We ran scalar-relativistic LDA on the Mn + Ge system (two neutral atoms in free space) (head-on impact, CM-frame energies, lowest electronic state obtained) (remark: not checked against measurements) and found that its distance of closest approach (at 1 eV) is 1.670 Å, its distance of closest approach (at 3 eV) is 1.596 Å, its distance of closest approach (at 10 eV) is 1.441 Å, its distance of closest approach (at 30 eV) is 1.240 Å, its distance of closest approach (at 100 eV) is 0.989 Å and its distance of closest approach (at 300 eV) is 0.764 Å.
We ran ωB97X-D3(BJ) on gaseous ZnH2⁺ (doublet, cation of: zinc dihydride) and found that its harmonic wavenumber (mode 1 of 3 in ascending order) is 227 cm-1, its harmonic wavenumber (mode 2 of 3 in ascending order) is 958 cm-1 and its harmonic wavenumber (mode 3 of 3 in ascending order) is 1508 cm-1.
We ran CCSD(T)//PBE0-D3(BJ) on the gas-phase reaction TiCl3(NCO) → TiCl3 + NCO (remark: not checked against measurements) and found that its bond dissociation enthalpy at 298 K is 393.3 kJ/mol.
When the dissociation of adsorbed MoOF4 into adsorbed MoOF3 and F on Mo(111) is calculated with r2SCAN+rVV10//rev-vdW-DF2 (remark: the same calculation in rev-vdW-DF2 missed its lab check; it probably has a faster way to split), the activation barrier from the adsorbed reactant is 0.04 eV and the energy of the transition state relative to the gas-phase reactant is -5.37 eV.
We ran r2SCAN+rVV10 on wurtzite GaN doped with Sc (16.7% of all cation sites), with the dopants restricted to alternating c-planes (fully relaxed Ga40Sc8N48 supercell) and found that its lattice constant a is 3.234 Å and its lattice constant c is 5.204 Å.
We ran r2SCAN on a W-for-Co substitution (W_Co) in cubic CoSi2 (cobalt disilicide) (space group Fm-3m) and found that its Bader charge of W is -0.22 e, its magnetic moment of W is 0.0 μB, its relaxation volume is 10.9 Å³ and its shortest W-Si distance is 2.38 Å.
We ran DD-PBE0 on r2SCAN geometries on an added Mo atom in a-SiBCN (8% H) (averaged over cells with only the lowest-energy site of each counted) (remark: not checked against measurements; the glass is a bond-switching model; the guest binds to a flaw of the glass in some cells; this method may prefer other sites; charge or spin leaves the guest in some cells) and found that its transition level above valence band (+2/+1) is 1.18 eV.
We ran a collision-limit estimate on CCSD(T)//PBE0-D3(BJ) with Lindemann falloff on the gas-phase reaction CH3C(CH2)NC(CH3)NCCH2 → CH3C(CH2)NCCH3 + CH2CN (remark: not checked against measurements) and found that its log10 of an upper bound on the rate constant in s⁻¹ (300 °C, in 100 Pa of N2) is -1.1.
We ran B2GP-PLYP-D3(BJ)//ωB97X-D3(BJ) on the gas-phase DI channel e⁻ + TaOBr → 2e⁻ + TaBr⁺ + O (remark: not checked against measurements; a ground state's spin is unsure) and found that its thermochemical threshold energy at 0 K is 15.48 eV.
When a N self-interstitial (N_i) in wurtzite gallium mononitride (+1 charge state, spin-1, near-Cs symmetry) is calculated with PBEsol on HSE06 geometries (remark: such values missed their lab check; not corrected for spin contamination; values under 150 MHz may be the supercell's), the zero-field splitting D (spin-spin part only) is 14385 MHz and the size of the zero-field splitting E (spin-spin part only) is 54 MHz.
We ran r2SCAN-D4//ωB97X-D3(BJ) on the gas-phase dissociative electron attachment e⁻ + TaCl4(dmae) → TaCl4 + dmae⁻ (dmae: 2-dimethylaminoethoxo) (remark: not checked against measurements) and found that its thermochemical threshold energy at 0 K is 3.14 eV.
When the H–H complex (H_i–H_i) in periclase (magnesium monoxide) (charge -1, spin 1/2, about D2h symmetry, nucleus: Mg with 2 H at 1.76 Å and 4 O at 2.03 to 2.14 Å, 1.76 Å from the atom with the most spin, mean of 2 alike) is calculated with PBEsol on HSE06 geometries (remark: this charge is never the stable one; the isotropic part lacks core polarization), the isotropic ²⁵Mg hyperfine coupling a is 4.53 MHz and the axial ²⁵Mg hyperfine coupling b (A∥ = a + 2b) is -0.55 MHz.